Calculated properties

[r²SCAN] 4H-SiC in P63mc, interstitial aluminum atom (Al_i), 4H polytype, charge +3: interatomic separation r(Al-C) for the 4 C atoms closest to Al = 1.89 Å, harmonic aluminum–carbon stretch constant for the 4 closest carbon atoms = 12.7 eV/Å², interatomic separation r(Al-Si) for the 6 Si atoms closest to Al = 2.38 Å, harmonic aluminum–silicon stretch constant for the 6 closest silicon atoms = 9.3 eV/Å²